Simulation summary

crystal & symmetry & case & functional & remark & result \\
\hline
LaCu & P63/mmc & - & rSCAN & - & electronic density of states near the Fermi level (within about 0.2 eV) 1.220 states/eV per atom; avg. Fermi velocity v_F 3.238 10⁵ m/s \\
BaMgHg2Al2 intermetallic & P-3m1 & - & DFT (r2SCAN) & - & electronic density of states near the Fermi level (within about 0.2 eV) 0.414 states/eV per atom \\
zinc indium antimonide (Zn2InSb2) & P-3m1 & - & r²SCAN+SOC & - & electronic density of states near the Fermi level (within about 0.2 eV) 0.313 states/eV per atom \\
V6SiAs & Pm-3 & - & LAK & - & electronic density of states near the Fermi level (within about 0.2 eV) 1.015 states/eV per atom \\
Pt7Ni2 intermetallic & P-31m & +0.8% biaxial strain parallel to (11-20) & HSE12s & - & electronic density of states near the Fermi level (within about 0.2 eV) 0.440 states/eV per atom; degree of spin polarisation around E_F -25.61 %; largest local spin magnetic moment μ_spin 1.648 μB \\
palladium selenide (Pd3Se2) & R32 & 2.5 GPa & PBEsol+SOC & - & electronic density of states near the Fermi level (within about 0.2 eV) 0.360 states/eV per atom \\
ScCo4Zn intermetallic & F-43m & ε = +4.5% along [111], all other strain components zero & r²SCAN+rVV10 & - & electronic density of states near the Fermi level (within about 0.2 eV) 0.910 states/eV per atom; degree of spin polarisation around E_F -48.43 %; largest local spin magnetic moment μ_spin 1.798 μB; ΔE vs. the undeformed cell 16.63 meV/atom; uniaxial stress (tension positive) 8.974 GPa \\
Si4GeSn3 & R3m & -1% biaxial strain parallel to (0001) & TM & - & electronic density of states near the Fermi level (within about 0.2 eV) 0.197 states/eV per atom \\
HfTiRu2 intermetallic & Fm-3m & +2.4% biaxial strain parallel to (001) & hybrid DFT (HSE06) & - & electronic density of states near the Fermi level (within about 0.2 eV) 0.162 states/eV per atom; avg. Fermi velocity v_F 4.840 10⁵ m/s; ΔE vs. the undeformed cell 26.38 meV/atom; avg. in-plane stress (+ = tension) 10.99 GPa \\
LaZn & Imma & - & optB88-vdW & - & electronic density of states near the Fermi level (within about 0.2 eV) 0.772 states/eV per atom; avg. Fermi velocity v_F 4.083 10⁵ m/s \\
vanadium rhenium phosphide (VReP2) & P-3m1 & - & DFT (r2SCAN) & - & electronic density of states near the Fermi level (within about 0.2 eV) 0.506 states/eV per atom; avg. Fermi velocity v_F 4.270 10⁵ m/s; direction-averaged Drude plasma frequency 4.673 eV; ab-plane unscreened plasma frequency 4.568 eV; Drude plasma frequency for light polarized along c 4.876 eV; direction-averaged resistivity scaling figure of merit (ρ_0λ) 11.38 10⁻¹⁶ Ω m² \\
InGa2AlN2Sb2 & Pm & - & hybrid DFT (HSE06) & - & electronic density of states near the Fermi level (within about 0.2 eV) 0.222 states/eV per atom \\
Co3PtNi2 intermetallic & P3m1 & - & DFT (LDA) & - & electronic density of states near the Fermi level (within about 0.2 eV) 1.137 states/eV per atom; degree of spin polarisation around E_F -69.61 %; largest local spin magnetic moment μ_spin 1.760 μB \\
Rh2Ga2Sn intermetallic & P-3m1 & - & DFT (r2SCAN) & - & electronic density of states near the Fermi level (within about 0.2 eV) 0.469 states/eV per atom \\
V3S3SeTe2 & Cm & lattice parameters set to Mo3S3SeTe2 values & DFT-PBEsol & - & electronic density of states near the Fermi level (within about 0.2 eV) 0.522 states/eV per atom; degree of spin polarisation around E_F -18.40 %; largest local spin magnetic moment μ_spin 0.884 μB \\
manganese silver gold sulfide (MnAg2AuS4) & I-42m & +1% biaxial strain parallel to (001) & hybrid DFT (HSE06) & - & electronic density of states near the Fermi level (within about 0.2 eV) 0.324 states/eV per atom; degree of spin polarisation around E_F 76.98 %; largest local spin magnetic moment μ_spin 3.797 μB \\
tantalum telluride (Ta2Te) & P4/nmm & - & r²SCAN+rVV10 & - & electronic density of states near the Fermi level (within about 0.2 eV) 0.702 states/eV per atom \\
YFe2GeSi & I4mm & - & HISS & doubtful: it relaxed to a cell whose proportions differ from the given one's by over 8% & electronic density of states near the Fermi level (within about 0.2 eV) 0.231 states/eV per atom; degree of spin polarisation around E_F -30.91 %; largest local spin magnetic moment μ_spin 3.075 μB \\
SnSe & I4/mmm & at 2 GPa & hybrid DFT (HSE06) & - & electronic density of states near the Fermi level (within about 0.2 eV) 0.076 states/eV per atom \\
tin titanium telluride (Sn2TiTe6) & R-3 & - & r²SCAN+rVV10 & - & electronic density of states near the Fermi level (within about 0.2 eV) 0.678 states/eV per atom \\
AgAuCuZn intermetallic & Pmmm & lattice parameters set to RhAuCuZn values & DFT-PBEsol & - & electronic density of states near the Fermi level (within about 0.2 eV) 0.280 states/eV per atom; avg. Fermi velocity v_F 9.836 10⁵ m/s; direction-averaged Drude plasma frequency 8.445 eV; direction-averaged resistivity scaling figure of merit (ρ_0λ) 7.995 10⁻¹⁶ Ω m² \\
Cd3SSeTe & P3m1 & - & DFT-PBEsol & - & electronic density of states near the Fermi level (within about 0.2 eV) 0.202 states/eV per atom; polycrystalline shear modulus in the Voigt-Reuss-Hill approximation 27.62 GPa; aggregate Young's modulus Y (VRH) 73.07 GPa; ν (Hill average) 0.323; isotropic aggregate V_P 3.894 km/s; polycrystalline transverse sound velocity 1.992 km/s \\
SrAgZn2Si2 & P-3m1 & - & DFT (LDA) & - & electronic density of states near the Fermi level (within about 0.2 eV) 0.436 states/eV per atom \\
YPd intermetallic & Cmcm & +1.2% [010] uniaxial strain & OFR2 & - & electronic density of states near the Fermi level (within about 0.2 eV) 0.690 states/eV per atom; avg. Fermi velocity v_F 4.701 10⁵ m/s; ΔE vs. the undeformed cell 0.965 meV/atom; uniaxial stress (tension positive) 0.994 GPa \\
TaZr2 & P6/mmm & - & DFT-PBEsol & - & electronic density of states near the Fermi level (within about 0.2 eV) 1.251 states/eV per atom; avg. Fermi velocity v_F 3.279 10⁵ m/s; polycrystalline shear modulus in the Voigt-Reuss-Hill approximation 37.22 GPa; aggregate Young's modulus Y (VRH) 102.0 GPa; C11 188.5 GPa; C12 125.8 GPa \\
MgZrZn intermetallic & P4/nmm & biaxially strained by +3.6% in the (001) plane, cell otherwise fixed & DFT (LDA) & - & electronic density of states near the Fermi level (within about 0.2 eV) 0.703 states/eV per atom; ΔE vs. the undeformed cell 24.44 meV/atom; avg. in-plane stress (+ = tension) 4.825 GPa \\
cobalt silver telluride (CoAgTe4) & P2/m & 0.5 GPa & DFT (LDA) & - & electronic density of states near the Fermi level (within about 0.2 eV) 0.559 states/eV per atom \\
La2Au3Ag intermetallic & Pmm2 & lattice parameters set to La2Au3Cu values & vdW-DF-C09 & - & electronic density of states near the Fermi level (within about 0.2 eV) 0.686 states/eV per atom \\
titanium aluminum selenide (TiAlSe) & P4/nmm & - & hybrid DFT (HSE06) & - & electronic density of states near the Fermi level (within about 0.2 eV) 0.505 states/eV per atom; C11 113.2 GPa; C12 157.2 GPa; C13 59.20 GPa; C33 190.0 GPa; C44 53.13 GPa \\
Ga3AlNSb3 & Cm & - & DFT-PBEsol & - & electronic density of states near the Fermi level (within about 0.2 eV) 0.190 states/eV per atom \\
ZrCoZn intermetallic & Cmcm & -1.6% [001] uniaxial strain & DFT (r2SCAN) & - & electronic density of states near the Fermi level (within about 0.2 eV) 0.543 states/eV per atom; ΔE vs. the undeformed cell 1.947 meV/atom; uniaxial stress (tension positive) -2.648 GPa \\
TiW2 & Cmme & - & BLYP & - & electronic density of states near the Fermi level (within about 0.2 eV) 1.142 states/eV per atom \\